Computed values

sapphire (alumina), interstitial W atom, total magnetic moment 1 μB for q = -1 and 0 μB for q = -2
functional: HISS
remark: one charge is never the lowest (negative U); such values missed their lab check
free-to-bound emission linewidth at 0 K (hole capture in charge state -2): 0.70 eV